First-principles data

Calculations on SnZnHg2S4 [P-42m] with HSE06 (remark: doubtful: the cell and its end members may not have kept one structure) yield a formation energy referenced to the P-43m phases of SnHg3S4 and SnZn3S4 of -3.335 meV per atom.